DFT results

[r²SCAN+rVV10] Bi3SbTe6 [No. 6]: formation energy per atom = -0.23 eV per atom
[r²SCAN] MgMnO8Rh4 [No. 216] (remark: doubtful: it includes the strain energy of another functional's geometry): formation energy per atom = -1.37 eV per atom
[LDA] O4SiSn [No. 141] (remark: doubtful: it includes the strain energy of another functional's geometry): formation energy per atom = -2.43 eV per atom
[PET-OMat-S (machine-learned potential)] Cd4Se2STe [Pmm2]: formation energy per atom = -0.58 eV per atom
[PBE] SnSi5 [P3m1]: formation energy per atom = 0.11 eV per atom
[PET-OMat-S (machine-learned potential)] MoRe [No. 166]: formation energy per atom = 0.20 eV per atom
[LDA] tungsten sulfoselenide, freestanding sheet (remark: doubtful: it includes the strain energy of another functional's geometry): formation energy per atom = -0.79 eV per atom
[MACE-MPA-0 (machine-learned potential)] Ga4P2AsSb [R3m]: formation energy per atom = -0.30 eV per atom